Calculated properties

compound, space group, theory, mean atomic volume [Å^3/atom]
OsBiRbO6, P312, DFT (r2SCAN), 18
Ga3Zn2Ag3, P-1, DFT (r2SCAN), 17
CuP2TeO8, P21/m, DFT (r2SCAN), 13
Bi2NaSbO6, R3, DFT (r2SCAN), 14